| Crystal | Space group | System | Method | Result | experiment |
|---|---|---|---|---|---|
| B20 MnSi | - | +0.5% biaxial strain in the (110) plane | GGA-PBEsol | ρ_calc 6.075 g/cm³; mean nearest-neighbour (NN) spacing 2.272 angstrom; minimum first-shell distance around Si 2.267 angstrom; distance from Si to its farthest first-shell neighbor 2.785 angstrom; lattice strain Δd/d0 of the (110) planes -0.276 % | unstrained MnSi (cubic, P213): density 5.85 g/cm³ (theoretical density) |
| Zr3NbO8 | Pmm2 | - | r²SCAN | ρ_calc 6.142 g/cm³; mean nearest-neighbour (NN) spacing 2.054 angstrom; lattice parameter a 3.592 angstrom; length of lattice vector b 7.174 angstrom; c-axis length 5.190 angstrom; ⟨dNN⟩ (Nb site, 4-fold coordination) 2.028 angstrom | - |
| CoRhAl | #156 | - | GGA-PBEsol | ρ_calc 8.069 g/cm³; mean nearest-neighbour (NN) spacing 2.479 angstrom; lattice parameter a 2.693 angstrom; c-axis length 12.37 angstrom; ⟨dNN⟩ (Rh site, 12-fold coordination) 2.664 angstrom | - |
| MnCoGe | #107 | - | GGA-PBEsol | ρ_calc 8.872 g/cm³; mean nearest-neighbour (NN) spacing 2.439 angstrom; lattice parameter a 2.816 angstrom; c-axis length 8.806 angstrom; ⟨dNN⟩ (Ge site, 14-fold coordination) 2.632 angstrom | - |
| Ag3Ni | #123 | - | GGA-PBEsol | ρ_calc 10.57 g/cm³; mean nearest-neighbour (NN) spacing 2.678 angstrom; lattice parameter a 2.817 angstrom; c-axis length 7.571 angstrom; ⟨dNN⟩ (Ag site, 12-fold coordination) 2.799 angstrom | - |
| BiTe | #225 | +1.5% biaxial strain in the (001) plane | r²SCAN | ρ_calc 8.057 g/cm³; mean nearest-neighbour (NN) spacing 3.219 angstrom; minimum first-shell distance around Te 3.219 angstrom; distance from Te to its farthest first-shell neighbor 3.283 angstrom; lattice strain Δd/d0 of the (001) planes -0.489 % | unstrained BiTe (tsumoite, P-3m1): density 8.23 g/cm³ |
| Ir3Ge7-type Mo3Sb7 | - | +1% uniaxial strain along [001] | r²SCAN | ρ_calc 8.478 g/cm³; mean nearest-neighbour (NN) spacing 2.813 angstrom; minimum first-shell distance around Mo 2.799 angstrom; distance from Mo to its farthest first-shell neighbor 3.089 angstrom; average lateral strain -0.332 % | - |
| diamond (C) | - | - | r²SCAN | ρ_calc 3.527 g/cm³; mean nearest-neighbour (NN) spacing 1.543 angstrom; lattice parameter a 3.563 angstrom; closest interatomic contact involving carbon 1.543 angstrom | density 3.51 g/cm³ (diamond, 298 K, type I), a = 3.55 Å (diamond, 298 K) |